First-principles data

InAl in Cmmm was studied in DFT (PBE), where its density of electronic states g(E) within roughly 0.2 eV on either side of the Fermi level equals 0.465 states/eV per atom and its average Fermi velocity equals 14.47 10⁵ m/s.

β-Mg3As2 in P-3m1 was studied in DFT (r2SCAN), where its bulk modulus B equals 59 GPa.